compound & case & functional & remark & result \\
\hline
freestanding (111)-oriented HfO₂ thin film 6 cation layers thick, cut from the ferroelectric orthorhombic Pca2_1 phase & c-polar, 1×2 cell, 2 OH⁻ on the +P face and 2 H⁺ on the −P face, 1 Si-for-Hf per 90 Å² cell, dopants placed mid-slab & r2SCAN+rVV10 & not checked against measurements & Si incorporation energy with uptake of α-cristobalite SiO2 and release of monoclinic HfO₂ 2.179 eV per Si \\
freestanding Hf₀.₅Zr₀.₅O₂ membrane with (101) faces and 6 cation layers, derived from the tetragonal P42/nmc polymorph & indexed on a 3.6 × 3.6 × 5.2 Å cell, Hf and Zr in alternate planes, with 2 H2O taken up on each face, doped with 1 Si for Hf per 45 Å² cell, dopants in the middle layers & LDA on r2SCAN+rVV10 geometries & not checked against measurements & Si incorporation energy with uptake of α-cristobalite SiO2 and release of monoclinic HfO₂ 0.583 eV per Si \\
freestanding (001)-oriented monoclinic ZrO₂ (P21/c) thin film with a thickness of 6 cation layers & 1 Si (on Zr) per 54 Å² 2×1 cell, clean faces, dopants at the film centre & LDA on r2SCAN+rVV10 geometries & not checked against measurements; the doped film is only metastable & Si incorporation energy with uptake of α-cristobalite SiO2 and release of monoclinic ZrO₂ 1.178 eV per Si; magnitude of the doping-induced change in the vacuum-level step 0.01 eV \\